MFM capacitor of tetragonal (P4mm) PbTiO3 (001) with its Rh-terminated RhAl(001) top and bottom electrodes shorted, 16 cation planes thick, ending in TiO2 below and PbO above, CsCl-type RhAl strained to fit the film, abrupt single-domain model, polarized toward the top interface, at the interface that the polarization points toward by r2SCAN+rVV10 (remark: not checked against measurements; the electrode is strained by up to 7.8%) -> number of contacts from film Pb to electrode Rh, normalized by interface area 6.6 per nm², min. contact length (film Pb to electrode Rh) 2.64 Å, mean contact distance between the film's lead and the electrode's rhodium atoms 2.64 Å